Calculated properties

Crystal, Space group, Case, Method, Remark, Result
indium phosphide (InP), "F-43m, cubic", "O_P at the In-core Lomer edge dislocation, Burgers vector 1/2⟨110⟩, line along ⟨110⟩, glide plane (001), core structure: 5/7 ring, one defect per 16.7 Å of line", r²SCAN, "this method missed its lab check in Si; includes the potential of a charged line, which depends on the cell; the crystal between the cell's cores is strongly sheared", "binding energy to the dislocation (positive if they attract, Fermi level 0.37 eV above the valence band) 1.62 eV; binding energy to the dislocation (positive if they attract, Fermi level 0.61 eV above the valence band) 1.62 eV"
SiC, F-43m, "interstitial He at the Si core of the 90° Shockley partial, Burgers vector 1/6⟨112⟩, line along ⟨110⟩, glide plane (111), core structure: glide set, with the double-period reconstruction, one defect per 12.3 Å of line", HSE06 on r2SCAN geometries, the same calculation in r2SCAN missed its lab check in Si, "binding energy to the dislocation (positive if they attract, charge 0) 1.12 eV"
Si, Fd-3m, "interstitial As at the perfect 60° dislocation, Burgers vector 1/2⟨110⟩, line along ⟨110⟩, glide plane (111), core structure: glide set, with a 5/7 ring and its core atoms paired along the line, one defect per 15.4 Å of line", HSE06 on r2SCAN geometries, the same calculation in r2SCAN missed its lab check, "binding energy to the dislocation (positive if they attract, Fermi level 0.23 eV above the valence band) 2.72 eV; binding energy to the dislocation (positive if they attract, Fermi level 0.73 eV above the valence band) 2.83 eV"
aluminum arsenide (AlAs), "F-43m, cubic", "Mn_Al at the Al core of the perfect 60° dislocation, Burgers vector 1/2⟨110⟩, line along ⟨110⟩, glide plane (111), core structure: glide set, with a 5/7 ring and a single period, one defect per 16.1 Å of line", HSE06 on r2SCAN geometries, the same calculation in r2SCAN missed its lab check in Si, "binding energy to the dislocation (positive if they attract, charge 0) 1.34 eV"